First-principles data

| compound | symmetry | theory | mean distance from the In site to its 4 nearest neighbours [Å] |
|---|---|---|---|
| In3As2Sb | No. 6 | PBE | 2.746 |